Calculated properties

Formula, Space group, Case, Functional, Remark, Formation energy [eV/atom]
Zr5Te6, P-3m1, -, GAM, doubtful: it includes the strain energy of another functional's geometry, -0.39
GaSeF, #58, "ultrathin sheet, number of layers: 1", r²SCAN+D3(BJ), -, -1.50
K₂SBr₆, #225, -, MS0, -, -0.88
Hf5Zr3N8, P2/m, -, r²SCAN, -, -2.00